DFT results

tetragonal Hg1 Pb3 S4 in P4/mmm, No. 123
functional: HISS
elastic stiffness constant C44: 19.77 GPa
Poisson's ratio (Voigt–Reuss–Hill average): 0.280
longitudinal acoustic velocity (polycrystalline average): 3.515 km/s
transverse sound velocity vt of the polycrystalline aggregate: 1.943 km/s
ΘD (elastic): 220.0 K

Ti2YS in R3m
functional: HSEsol
calculated band gap: 0.00 eV

hexagonal Ag1 Sn2 Ti6 in P-62m, No. 189
functional: r2SCAN+SOC
atomic volume: 18.4 Å³ per atom

YHBr2 in P63/mmc
functional: r2SCAN+D3(BJ)
atomic volume: 22.1 Å³ per atom